## AlGa<sub>2</sub>AgCa in I-4m2, #119
r²SCAN results
wavelength (dip in reflectance): 730 nm
reflectance (dip in reflectance): 42 %